{"formula": "monoclinic Mn2CoPtNi8", "sg": "#10", "xc": "SOGGA11", "average DOS within approximately ±0.4 eV of the Fermi level [states/eV per atom]": 1.523, "spin polarization ratio near the Fermi energy [%]": -8.07, "largest atomic spin magnetic moment [μ_B]": 2.949}